Calculated properties

| Crystal | Symmetry | Theory | Result |
|---|---|---|---|
| Cd₃K₂RbSb₃ | P6̄2m, no. 189 | HSEsol | cell volume per atom 35.3 A^3/atom |
| Na₂PbTl₂ | P4₁2₁2, no. 92 | r2SCAN | magnetic moment 0.00 Bohr magnetons per atom |